DFT results

Formula, Symmetry, Theory, Remark, Formation energy [eV atom⁻¹]
Rh3Nb, P63/mmc, PET-OMAD-S (machine-learned potential), -, -0.56
VTa2NbC3, R3m, RPA@r2SCAN, -, -0.61
PoCl2, Fm-3m, HSE06 hybrid DFT, -, 0.11
CuCo5Pt2, Cmmm, MS-B86bl, doubtful: it includes the strain energy of another functional's geometry, -0.06
Sc3PbB, Pm-3m, GGA-PBEsol, -, -0.55
Al5P2AsSb2, Cm, HSE06 hybrid DFT, -, -0.49
V2ZrPd4Ge2Si2, Immm, PET-OMat-S (machine-learned potential), -, -0.54
Ni2PtSc3, P4/mmm, MACE-MPA-0 (machine-learned potential), -, -0.75
CoTaTi2, I4/mmm, r2SCAN meta-GGA, doubtful: it includes the strain energy of another functional's geometry, -0.07
Al2GaIn3As5P, Cm, MS0, -, -0.40
GaIn3Ge4O14, R-3m, r2SCAN meta-GGA, -, -1.85
AuAgCaSiTe3Se, P1, GGA-PBEsol, -, -0.44
Ga2AlSn6N3, C2/m, r2SCAN+SOC, doubtful: it includes the strain energy of another functional's geometry, 0.45
Pt3Pd3V2, Fmmm, GGA-PBEsol, -, -0.37
BaCaPBr, R-3m, r2SCAN meta-GGA, -, -1.81
BiNaK2, P63/mmc, GGA-PBEsol, -, -0.40